Calculated properties

tetragonal zirconium titanium arsenide (ZrTiAs) in I4/mmm, No. 139 was studied in r2SCAN, where its shear modulus equals 78 GPa and its Young's modulus equals 198 GPa. monoclinic gadolinium molybdenum oxide (GdMo5O8) in P2_1/c, No. 14 was studied in HSE06, where its computed band gap equals 0.19 eV. AgPtO2 in P2/m was studied in r2SCANh, where its volume equals 13.5 Å³ per atom. Within r2SCAN, the (111) surface plane of orthorhombic V20PtSi4C7 in Cmm2, No. 35 is found to have a surface energy of 2.72 J/m².